DFT results

free-standing (111) slab of polar orthorhombic (Pca21) ZrO₂ with 5 cation layers, c-axis polarization, 1×2 surface periodicity, positive face gaining and negative face losing 1 O²⁻ per 92 Å² by r2SCAN+rVV10 (remark: not checked against measurements) → mean M–(μ_2-O) bond distance on the face with negative bound charge 2.02 Å, mean QTAIM charge of O coordinated by 2 cations at the negative-polarization surface -1.28 e, mean M–(μ_3-O) bond distance on the face with negative bound charge 2.17 Å, mean QTAIM charge of O coordinated by 3 cations at the negative-polarization surface -1.34 e, mean M–(μ_4-O) bond distance on the face with negative bound charge 2.19 Å, mean QTAIM charge of O coordinated by 4 cations at the negative-polarization surface -1.35 e
reaction Ru(cymene)(tmm)* → Ru(cymene)* + tmm* on Ru(0001), cymene: p-cymene, tmm: trimethylenemethane by RPBE//rev-vdW-DF2 (remark: this method puts whole depositions too far uphill) → reaction energy for separately adsorbed reactants and products -3.28 eV
breaking of the Ga-P bond in a cluster model of GaP, GaCl₂(H₂O)-PH₂, on reaction with HF in the aqueous phase, 3 additional explicit water molecules, 1 M etchant, pathway in which the metal first binds the incoming group by ωB97M-V/C-PCM//B3LYP-D4 (remark: this method missed its lab check; the change with temperature is unreliable; the metal has fewer neighbors than in many solids, so may react far more easily than its film; the metal may hold too few waters; ωB97M-V's barriers on metals are below measured ones) → log10 of the Eyring rate constant per bond (s⁻¹) at 80 °C and 1 M etchant 5.5
ordered Ge₀.₂₅Si₀.₇₅ (P4̄m2, No. 115), S dopant on a Ge site, alloy with an ordered atomic arrangement by r2SCAN (remark: may be far off, from a poor partition) → sulfur Bader net charge at a total defect charge of +2 -1.24 e, sulfur Bader net charge at a total defect charge of +1 -1.13 e, sulfur Bader net charge at a total defect charge of 0 -1.05 e
gas-phase dissociative electron attachment e⁻ + SiMe3(OAc) → SiMe3⁻ + OAc by PBE0-D3(BJ)//ωB97X-D3(BJ) (remark: not checked against measurements) → thermochemical threshold at 0 K 4.25 eV
interstitial O at the Σ3 (111)[1-10] symmetric tilt grain boundary in CsCl-type NiAl, one solute atom per 0.57 nm² by RPBE (remark: not checked against measurements) → most negative segregation energy from an interstitial site in bulk NiAl (negative if segregation is favoured) -1.21 eV
cubic yttria, O vacancy, total spin moment of 0 μB in the +2 charge state and 1 μB in the +1 charge state by HISS (remark: such values missed their lab check) → photoluminescence linewidth at 0 K for recombination of a conduction-band electron with the defect in charge state +2 0.51 eV
amorphous Ga-Zn mixed oxide with a molar Ga-to-Zn ratio of 1:2, Zn atom (bonded to 5 O; 2.32 Å from the defect) at interstitial H (charge +1; as a hydroxyl; nearest metals Zn at 2.3 Å, Zn at 2.4 Å, Ga at 2.5 Å, Zn at 2.5 Å and Zn at 2.6 Å) by HSE06 on r2SCAN geometries (remark: such values missed their lab check; a learned potential made the glass) → ⁶⁷Zn C_Q -15.5 MHz
amorphous Si₃N₄ with surface densities of 4.3 NH₂ and 4.3 NH per nm², reaction N-H* + Ru(acac)3 → N-Ru(acac)2* + Hacac (Ru(acac)3 = tris(acetylacetonato)ruthenium) at a full inhibitor layer of acetic acid (bound by AcOH + NH2* → C2H3O2* + NH3; 4.3 per nm²), surface cell area 1.16 nm², p = 10 Pa by transition-state theory on optB88-vdW//r2SCAN+rVV10 (remark: not checked against measurements; crowded by its periodic images; from a constrained structure, not a true saddle; its edge-sharing tetrahedra may be unusually reactive; one patch of a glass that a learned potential made; the final products' energy is unknown; the slab has a lower form; with estimated vibrations) → log10 of the site-normalized net reaction rate in s⁻¹ at 150 °C, with competing channels neglected -35.2, log10 of the site-normalized net reaction rate in s⁻¹ at 250 °C, with competing channels neglected -29.2, log10 of the site-normalized net reaction rate in s⁻¹ at 350 °C, with competing channels neglected -25.1
α-yttrium dicarbide, crystal structure from r2SCAN by LAK + Boltzmann transport with a constant mean free path (remark: the same calculation in r2SCAN missed its lab check) → apparent carrier density 1/(e·abs(⟨RH⟩)) at 295 K 2.55 ×10²² cm⁻³, carrier Hall mobility normalised to a mean free path of 1 nm at 295 K 2.29 cm²/Vs
adsorbed SiCl₄ on the hydroxylated (001) surface of monoclinic HfO₂, with 7.6 bridging OH groups per nm², non-dissociative adsorption, θ = 0.95 nm⁻² by r2SCAN+rVV10 (remark: not checked against measurements) → adsorption energy, defined as E(adsorbate/surface) − E(surface) − E(free adsorbate) -1.70 eV
a-Al₂O₃ with a surface OH coverage of 7.2 per nm², bis(ethylbenzene)molybdenum adsorbed on a full inhibitor layer of butylphosphonic acid (bound by BuPO3H2 + OH* → PC4H10O3* + H2O; 5.4 per nm²), less one molecule per cell,, surface cell area 1.11 nm² by transition-state theory on r2SCAN+rVV10 (remark: not checked against measurements; crowded by its periodic images; one patch of a glass that a learned potential made; the reference layer relaxed to a lower form; the slab has a lower form; with estimated vibrations) → kB T² d ln k_des/dT for molecular desorption at 250 °C 0.77 eV, log10 of the frequency factor for molecular desorption in s⁻¹ at 250 °C 18.4, base-10 logarithm of the rate constant for desorption of the intact molecule in s⁻¹ at 150 °C 9.2, base-10 logarithm of the rate constant for desorption of the intact molecule in s⁻¹ at 250 °C 11.0, base-10 logarithm of the rate constant for desorption of the intact molecule in s⁻¹ at 350 °C 12.2